GeSb$_{2}$Se$_{4}$ (R3m, no. 160) was studied in LDA, where its volume equals 24.4 Å³ per atom.
Within LDA+U, Ba$_{2}$TiSnO$_{6}$ (P4/mmm, no. 123) (uniaxial strain ∥ [001]: -1.2%) (remark: doubtful) is found to have a mean electron mass of 0.80 electron masses.
Pb3Si3N8 (R3) was studied in SevenNet-l3i5 (machine-learned potential), where its lowest optical phonon at the zone centre (negative if imaginary) equals 62.30 cm⁻¹.
Within PBE, Zr$_{2}$VIn$_{2}$ (P4/mbm, no. 127) is found to have a volume of 22.0 Å³ per atom.
B$_{2}$NP (P$\bar{6}$m2, no. 187) (under 4.5 GPa) was studied in vdW-DF, where its hole mass (harmonic mean over directions) equals 0.143 m_e.
Within PET-OMat-S (machine-learned potential), ordered In$_{0.5}$Al$_{0.5}$Sb (P3m1, no. 156) (strained +3.6% in shear between [11$\bar{2}$0] and [0001]) is found to have an energy relative to the unstrained cell of 2.444 meV/atom and a shear stress of 0.650 GPa.
CuGaS$_{2}$ (P3m1, no. 156) ((10$\bar{1}$0)-plane biaxial strain: +1%) was studied in PET-OMAD-S (machine-learned potential), where its energy relative to the unstrained cell equals 1.443 meV/atom and its mean in-plane stress, positive in tension equals 1.210 GPa.
Within PBEsol, BiCu$_{2}$PS$_{2}$ (I4/mmm, no. 139) is found to have a density of 5.904 g/cm³, a mean distance to the nearest neighbour of 2.441 Å, a lattice constant a of 3.872 Å, a lattice constant c of 16.18 Å and a mean distance from the Bi site to its 6 nearest neighbours of 2.764 Å.